GaAlO3 in R-3, (11-20) surface, 7.4 Å film by PBE+D3(BJ) (remark: doubtful: it includes the strain energy of another functional's geometry) => surface energy 1.94 J/m²
PtCuAl3 in P3m1, (11-20) surface, 4.2 Å film by PET-MAD-S 1.6 (machine-learned potential) => surface energy 1.43 J/m²
polar orthorhombic HfO2(100) surface in Pca2_1, No. 29, 5.2 Å thick by rVV10 (remark: doubtful: it includes the strain energy of another functional's geometry) => surface energy 1.51 J/m²
β-Si3N4(0001) surface, 5.9 Å thick by non-SCC DFTB (tight binding) => surface energy 1.60 J/m²; vs lab value: Si3N4 (phase not stated): mean surface energy = 1.8 J/m² (clean powder surface)
beta-WSi2(0001) surface, 11.0 Å thick by DFT (r2SCAN) => surface energy 2.03 J/m²
Hf2CO(10-10) surface in R-3m, No. 166, 4.7 Å thick by DFT (PBEsol) => surface energy 2.57 J/m²
Fe2CoNi(110) surface in P4/mmm, No. 123, 8.1 Å thick by DFT (PBE) => surface energy 2.25 J/m²
In2BAs3 in Imm2, (100) surface, 7.8 Å film by DFT (PBEsol) => surface energy 0.43 J/m²
NiAg(11-20) surface in P-6m2, No. 187, 5.4 Å thick by DFT (LDA) (remark: doubtful: it includes the strain energy of another functional's geometry) => surface energy 1.61 J/m²
CuBiOTe(100) surface in P4/nmm, No. 129, 6.0 Å thick by DFT (r2SCAN) (remark: doubtful: it includes the strain energy of another functional's geometry) => surface energy 0.47 J/m²
Mn3Ir(0001) surface in P6_3/mmc, No. 194, 8.0 Å thick by DFT (PBEsol) (remark: doubtful) => surface energy 3.07 J/m²
CuO(101) surface in P4_2/mmc, No. 131, 7.6 Å thick by PBE+D3(BJ) (remark: doubtful: it includes the strain energy of another functional's geometry) => surface energy 0.97 J/m²
YB4(100) surface in P4/mbm, No. 127, 10.6 Å thick by PET-MAD-S 1.6 (machine-learned potential) => surface energy 2.51 J/m²
In2PSb(11-20) surface in P3m1, No. 156, 4.4 Å thick by DFT (PBEsol) => surface energy 0.37 J/m²
PtSb2(10-10) surface in P-3m1, No. 164, 3.5 Å thick by optB88-vdW (remark: doubtful: it includes the strain energy of another functional's geometry) => surface energy 0.74 J/m²
PdInSn2(11-20) surface in P-3m1, No. 164, 8.9 Å thick by DFT (PBE) (remark: doubtful: it includes the strain energy of another functional's geometry) => surface energy 0.52 J/m²
MgSnO3(001) surface in C2/m, No. 12, 6.0 Å thick by rigid-ion Morse (force field) => surface energy 1.06 J/m²
B20 CoSi in P213, (001) surface, 8.9 Å film by RPBE (remark: doubtful: it includes the strain energy of another functional's geometry) => surface energy 1.70 J/m²
VNbCN in P3m1, (11-20) surface, 4.4 Å film by PET-OMat-S (machine-learned potential) => surface energy 2.61 J/m²
rock-salt YBi(110) surface, 13.2 Å thick by WC (remark: doubtful: it includes the strain energy of another functional's geometry) => surface energy 1.04 J/m²
hexagonal Gd2O3 in P-3m1, (0001) surface, 17.5 Å film by DFT (PBEsol) => surface energy 0.86 J/m²
Ti2SiGe(100) surface in C2/m, No. 12, 6.6 Å thick by WC (remark: doubtful: it includes the strain energy of another functional's geometry) => surface energy 1.19 J/m²
BaPd2SbBi(010) surface in Pmm2, No. 25, 17.1 Å thick by DFT (PBEsol) (remark: doubtful: it includes the strain energy of another functional's geometry) => surface energy 0.80 J/m²
Cd4S3Se(11-20) surface in P3m1, No. 156, 10.6 Å thick by DFT (r2SCAN) (remark: doubtful: it includes the strain energy of another functional's geometry) => surface energy 0.39 J/m²
SiWO4(100) surface in Cmmm, No. 65, 12.7 Å thick by DFT (LDA) (remark: doubtful: it includes the strain energy of another functional's geometry) => surface energy 1.79 J/m²
In2AlSb3(11-20) surface in P3m1, No. 156, 9.0 Å thick by PET-MAD-S 1.6 (machine-learned potential) => surface energy 0.50 J/m²
In2NP(110) surface in Pmc2_1, No. 26, 10.0 Å thick by DFT (PBEsol) => surface energy 0.69 J/m²
TiNbC2 in R-3m, (11-20) surface, 9.3 Å film by DFT (PBEsol) => surface energy 3.73 J/m²
Ti2NbN3(001) surface in I4/mmm, No. 139, 6.4 Å thick by DFT (PBEsol) => surface energy 1.59 J/m²
BeCo2Si(110) surface in Fm-3m, No. 225, 5.6 Å thick by DFT (PBEsol) => surface energy 2.69 J/m²
ZrTiO4(100) surface in C2/m, No. 12, 18.2 Å thick by DFT (PBE) (remark: doubtful: it includes the strain energy of another functional's geometry) => surface energy 0.83 J/m²
LaAgF4(11-20) surface in R-3m, No. 166, 8.3 Å thick by DFT (PBEsol) => surface energy 0.42 J/m²